DFT results

A Ga atom (bonded to 4 O; 3.60 Å from the defect) at an O vacancy (charge +2; the missing O was bonded to 1 Ga and 2 Zn; nearest metals Zn at 2.6 Å, Zn at 2.8 Å, Zn at 2.9 Å, Ga at 2.9 Å and Ga at 3.5 Å) in a-InGaZnO4 was studied in HSE06 on r2SCAN geometries (remark: such values missed their lab check; a learned potential made the glass; the sign means little, as η is near 1), where its ⁷¹Ga C_Q equals 20.7 MHz.